Simulation summary

a-Ga-Zn-O (cation ratio Ga:Zn = 5:1), O atom (bonded to 2 Ga and 1 Zn; 2.66 Å from the defect) at an O vacancy holding one H (charge -1; as H on metal; the missing O was bonded to 2 Ga and 1 Zn; nearest metals Ga at 1.6 Å, Ga at 1.6 Å, Zn at 2.3 Å, Ga at 2.9 Å and Ga at 3.1 Å) by HSE06 on r²SCAN geometries (remark: such values missed their lab check; a learned potential made the glass; metals trap two of the electrons) → C_Q (e²qQ/h) of ¹⁷O 5.90 MHz
amorphous Ga-Zn oxide (Ga:Zn = 1:1), O atom (bonded to 3 Ga; 3.05 Å from the defect) at an O vacancy holding one H (charge +1; as H on metal; the missing O was bonded to 3 Ga; nearest metals Ga at 1.9 Å, Ga at 2.4 Å, Ga at 2.8 Å, Zn at 2.9 Å and Zn at 3.4 Å) by HSE06 on r²SCAN geometries (remark: such values missed their lab check; a learned potential made the glass) → C_Q (e²qQ/h) of ¹⁷O 5.40 MHz
non-crystalline Ga2O3, O atom (bonded to 3 Ga; 3.70 Å from the defect) at interstitial H (charge -1; as a hydroxyl; nearest metals Ga at 2.4 Å, Ga at 2.4 Å, Ga at 2.9 Å, Ga at 3.3 Å and Ga at 3.4 Å) by HSE06 on r²SCAN geometries (remark: such values missed their lab check; a learned potential made the glass; metals trap two of the electrons; includes a lasting rearrangement of the glass) → C_Q (e²qQ/h) of ¹⁷O 6.11 MHz
a-In-Zn-O (cation ratio In:Zn = 1:3), O atom (bonded to 4 Zn; 2.81 Å from the defect) at interstitial H (charge -1; as H on metal; nearest metals Zn at 1.6 Å, Zn at 1.7 Å, Zn at 2.8 Å, Zn at 3.1 Å and Zn at 3.2 Å) by DFT (r2SCAN) (remark: such values missed their lab check; a learned potential made the glass; usually not the lowest form at this charge; includes a lasting rearrangement of the glass) → C_Q (e²qQ/h) of ¹⁷O -1.88 MHz, EFG tensor asymmetry 0.80